DFT results

BeCdSSe (P3m1), -2.25% biaxial strain in the (0001) plane, other dimensions held | DFT-PBEsol | average nearest-neighbor distance 2.256 Å | shortest Se nearest-neighbour distance 2.175 Å | maximum distance from Se to its first-shell neighbors 2.175 Å
hexagonal B2Re | PET-OMAD-S (machine-learned potential) | formation enthalpy -0.46 eV/atom
sulvanite-type Cu3TaTe4 | PET-OMAD-S (machine-learned potential) | polycrystalline longitudinal sound velocity 2.831 km/s | polycrystalline transverse sound velocity 1.613 km/s | Debye temperature ΘD from the average sound velocity 181.9 K
fluorite-type Cl2Sr (Fm-3m), +3% (001) biaxial strain, out-of-plane dimension fixed | PBE+D3(BJ) | strain energy 13.27 meV/atom | ⟨σ∥⟩ (tension positive) 2.376 GPa